DFT results

compound  space group  system  method  remark  ¹⁷O A_iso [MHz]  anisotropic ¹⁷O hyperfine coupling constant b (A∥ = a + 2b) [MHz]  ¹⁷O NQCC [MHz]  Voronoi atomic spin population ρ [electrons]
HfO2  Pca21, No. 29  W dopant on a Hf site, charge +1, spin 1/2, about C1 symmetry, nucleus: O with 1 W at 2.01 Å and 3 Hf at 2.15 to 2.36 Å, 2.01 Å from the atom with the most spin  DD-PBE0 on HSE06 geometries  the electron may be partly the host's own  1.92  -4.19  -2.82  0.025